Calculated properties

When Ba<sub>2</sub>CaB<sub>2</sub>O<sub>6</sub> (space group C2/m) is calculated with PBEsol ΔSCF, the ΔE<sub>Stokes</sub>(Ce³⁺) is 0.44 eV.

When Sr<sub>3</sub>K<sub>2</sub>Br<sub>8</sub> (space group C2) is calculated with r2SCAN+U ΔSCF, the ΔE<sub>Stokes</sub>(Ce³⁺) is 0.13 eV.

We ran PBEsol ΔSCF on BaGe<sub>4</sub>O<sub>9</sub> (space group P321) and found that its ΔE<sub>Stokes</sub>(Ce³⁺) is 0.17 eV.

When KCaI3 (space group Cmcm) is calculated with PBEsol ΔSCF, the ΔE<sub>Stokes</sub>(Ce³⁺) is 0.17 eV.